Simulation summary

Calculations on the neutral Cd_Te defect (site 6 of 6) in trigonal ordered Cd0.5Hg0.5Te (P3m1) (36-atom supercell, referenced to the pure elements) with BEEF-vdW (remark: doubtful: it includes the strain energy of another functional's geometry) yield a formation energy E_f of 1.66 eV.
With HSE06+D3(BJ), we obtain for the neutral Va_N defect in monoclinic HgC4N2H4Br2 (C2/m) (26-atom supercell, referenced to the pure elements) (remark: doubtful: it includes the strain energy of another functional's geometry) a formation energy E_f of 1.50 eV.
With hybrid DFT (HSE06), we obtain for Ti3Pd2 (P4/mmm) a net magnetization of 0.36 μB/atom.
Calculations on a (010) slab of monoclinic HfN6Sc5 (C2/m) (4.7 Å thick) with DFT (r2SCAN) yield a DOS near E_F (about ±0.2 eV) of 0.223 states/eV per atom.
Calculations on cubic Fe4Os3RuSn4Zr4 (P-43m) with AM05 yield a computed E_gap of 0.00 eV.
With r2SCAN+rVV10, we obtain for the Ru_Ir defect (site 1 of 2) in monoclinic B4Ir3Rh3Sc2 (P2/m) (1 of 6 replaced) (remark: doubtful) a total magnetization of the cell of 0.958 μ_B.
Calculations on a (10-10) slab of rhombohedral AuV6 (R-3) (9.7 Å thick) with DFT-PBEsol yield a workfunction of 4.35 eV.
Calculations on the In_Mn defect in trigonal Ca2MnO3 (P-3m1) (1 of 4 replaced) with DFT (r2SCAN) yield a cell length a of 3.357 angstrom, a lattice parameter c of 8.103 angstrom, an average bond length at the dopant site (6 nearest neighbors) of 2.362 angstrom and a relative variation of the volume per atom of 3.015 %.
With HISS, we obtain for a (010) slab of orthorhombic CaNi2P4 (Fddd) (4.6 Å thick) (remark: doubtful) a DOS near E_F (about ±0.2 eV) of 0.297 states/eV per atom.
Calculations on a neutral Sb vacancy in Ga5As3Sb2 (I-4m2) (30-atom cell, from the pure elements) with PET-MAD-S 1.6 (machine-learned potential) yield a formation energy E_f of 2.94 eV.
With DFT (LDA), we obtain for rhombohedral PtTe (R-3m) a DOS near E_F (about ±0.4 eV) of 0.463 states/eV per atom.
Calculations on the neutral Al_La defect (site 1 of 5) in tetragonal AlLa14Y (P4/mmm) (32-atom simulation cell) with r2SCAN+rVV10 yield a DOS near E_F (about ±0.4 eV) of 1.395 states/eV per atom.
With hybrid DFT (HSE06), we obtain for tetragonal NbSi2Ta2 (P4/mbm) a DOS near E_F (about ±0.4 eV) of 0.423 states/eV per atom.
With DFT-PBEsol, we obtain for C38-type manganese aluminum germanide a DOS near E_F (about ±0.4 eV) of 0.566 states/eV per atom, a DOS spin polarization near E_F of -40.08 % and a maximum local spin moment of 1.764 μ_B. Experimentally, it has an ordered moment of 1.7 μB (Cu2Sb type, for Mn, M(I) site).
Calculations on cubic ordered Ta0.5Nb0.5W (Fm-3m) with PBEsol+DMFT yield a largest persistent d-electron local moment in the paramagnet of 0.000 μ_B, a largest instantaneous d-shell magnetic moment of 1.702 μ_B and an effective mass enhancement of 1.017.
With EAM (force field), we obtain for tetragonal Mo2Ta3 (I4/mmm) a shear modulus (VRH average) of 82.03 GPa, a Young's modulus (Voigt–Reuss–Hill average) of 217.8 GPa, a stiffness matrix element C11 of 293.4 GPa, a stiffness matrix element C12 of 168.7 GPa, a stiffness matrix element C13 of 166.5 GPa and a stiffness matrix element C33 of 305.6 GPa.